Relaxed structures from a DFT study of the gas-phase protolysis Ir(Me-amd)(CO)2 + HCOOH → Ir(HCOO)(CO)2 + HMe-amd; HMe-amd: N,N'-dimethylacetamidine, Me-amd: N,N'-dimethylacetamidinate

They can include metastable forms and fragments. Learned potentials proposed many of the starting structures.

The products' complex (7 C, 11 H, 1 Ir, 2 N and 4 O atoms, singlet), relaxed in ωB97X-D3(BJ):
25
pbc="F F F"
Ir -0.766 -0.365 -1.919
C -2.043 -0.948 0.755
H -1.82 -1.41 1.729
H -2.356 -1.748 0.071
H -2.892 -0.252 0.874
N -0.879 -0.281 0.179
C -0.063 0.403 0.931
C -0.33 0.643 2.394
H 0.161 1.56 2.74
H 0.066 -0.197 2.986
H -1.405 0.727 2.593
N 1.059 0.905 0.393
C 2.114 1.57 1.137
H 2.942 1.757 0.442
H 1.782 2.541 1.536
H 2.501 0.954 1.966
C -1.678 1.227 -2.047
O -2.236 2.23 -2.093
C -0.663 -0.519 -3.773
O -0.593 -0.62 -4.91
O 2.159 -1.149 -1.183
C 1.464 -2.145 -1.371
H 1.911 -3.16 -1.282
O 0.213 -2.172 -1.677
H 1.351 0.446 -0.472

The reactants' complex (7 C, 11 H, 1 Ir, 2 N and 4 O atoms, singlet), relaxed in ωB97X-D3(BJ):
25
pbc="F F F"
Ir -0.167 -0.279 -1.748
C -1.615 -1.905 0.691
H -2.114 -1.095 1.253
H -1.339 -2.701 1.402
H -2.341 -2.331 -0.015
N -0.467 -1.429 -0.047
C 0.647 -0.977 0.526
C 0.97 -1.072 1.981
H 2.056 -1.111 2.142
H 0.506 -1.957 2.434
H 0.573 -0.172 2.477
N 1.4 -0.376 -0.392
C 2.546 0.447 -0.076
H 2.259 1.378 0.446
H 3.273 -0.093 0.554
H 3.058 0.721 -1.009
C -1.784 -0.465 -2.656
O -2.794 -0.602 -3.18
C 0.516 0.832 -3.081
O 0.972 1.522 -3.874
O -0.661 1.684 1.474
C -1.254 2.502 0.815
H -1.699 3.426 1.24
O -1.472 2.444 -0.493
H -1.067 1.609 -0.864
